First-principles data

- Pb2HgS2I2 (C2/m), (010) surface, 4.4 Å film: HISS (remark: doubtful: it includes the strain energy of another functional's geometry) specific surface energy 0.14 J m-2
- LaCuO3 (Pbcm), (100) surface, 8.0 Å film: SevenNet-l3i5 (machine-learned potential) specific surface energy 0.70 J m-2
- AgCuAu2Sn2(100) surface (Immm, No. 71), 4.0 Å film: PET-OMat-S (machine-learned potential) specific surface energy 0.62 J m-2
- CuZnOS(11-20) surface (P3m1, No. 156), 8.3 Å film: LDA specific surface energy 0.91 J m-2
- BaAg2Al(10-10) surface (P63/mmc, No. 194), 4.0 Å film: HSE06 (remark: doubtful: it includes the strain energy of another functional's geometry) specific surface energy 0.82 J m-2
- TiTaCu(100) surface (P4/nmm, No. 129), 4.8 Å film: MACE-MPA-0 (machine-learned potential) specific surface energy 2.04 J m-2
- Sr2Pd3(110) surface (Cmce, No. 64), 9.7 Å film: MACE-MPA-0 (machine-learned potential) specific surface energy 0.87 J m-2
- Zr3NiCu2Al3 (P-62m), (10-10) surface, 11.2 Å film: LDA (remark: doubtful: it includes the strain energy of another functional's geometry) specific surface energy 2.26 J m-2
- La2AgSi3(11-20) surface (P-6m2, No. 187), 6.3 Å film: LDA (remark: doubtful: it includes the strain energy of another functional's geometry) specific surface energy 1.31 J m-2
- TaNb4Mn5(101) surface (P4/mmm, No. 123), 11.9 Å film: PBEsol specific surface energy 3.48 J m-2
- RbAg3Se2 (C2/m), (110) surface, 8.3 Å film: r²SCAN+SOC (remark: doubtful: it includes the strain energy of another functional's geometry) specific surface energy 0.31 J m-2
- Y3Pd2Sn3(10-10) surface (P-62m, No. 189), 13.1 Å film: r²SCAN+SOC (remark: doubtful: it includes the strain energy of another functional's geometry) specific surface energy 1.33 J m-2